We ran PBEsol+D3(BJ) on Na2ZnGeTe4 (space group I-4) (remark: doubtful: it includes the strain energy of another functional's geometry) and found that its energy of formation is -0.4 eV per atom.
When Ag2CaSiTe4 (space group I-42m) is calculated with HSE06, the calculated smallest direct gap is 2.052 eV and the hole mass (harmonic mean over directions) is 0.444 m_e.
When PbZn3SSe3 (space group P3m1) is calculated with PBEsol (remark: without LO-TO splitting), the top optical phonon is 281 cm⁻¹.
When H2InI2Br3 (space group P1) is calculated with GW (G₀W₀@r2SCAN), the calculated band gap is 4.8 eV.
We ran SevenNet-l3i5 (machine-learned potential) on AlGa2NAs2 (space group Imm2) (+0.75% uniaxial strain along [100]) and found that its lowest optical phonon at the zone centre (negative if imaginary) is 68.53 cm⁻¹.
When D0a TiCu3 (-2% uniaxial strain along [010]) is calculated with AM05, the density of states within about 0.2 eV of the Fermi level is 0.676 states/eV per atom.
When Ag3ScCl6 (space group R-3) is calculated with LDA (remark: doubtful), the mean electron mass is 1.73 electron masses.
When BaPdBiO6 (space group P312) is calculated with PBEsol, the density of states within about 0.2 eV of the Fermi level is 0.963 states/eV per atom, the shear modulus (Hill average) is 29.06 GPa, the Young's modulus (Hill average) is 78.16 GPa, the elastic constant C11 is 154.3 GPa, the elastic constant C12 is 95.18 GPa and the elastic constant C13 is 53.74 GPa.
We ran PBEsol on BaLaSn2Ge2 (space group P-3m1) (remark: without LO-TO splitting) and found that its top optical phonon is 171 cm⁻¹.
When HfTaAsP (space group P-6m2) is calculated with HSE06, the density of states within about 0.2 eV of the Fermi level is 0.345 states/eV per atom.
We ran PBEsol on PtNi3 (space group R-3m) and found that its net moment is 0.6 μB per atom. Experimentally, Ni0.75Pt0.25 (alloy) has a saturation moment per atom of 0.44 μB.
We ran HSE06 on La3In2 (space group Immm) and found that its lowest optical phonon at the zone centre (negative if imaginary) is 10.20 cm⁻¹.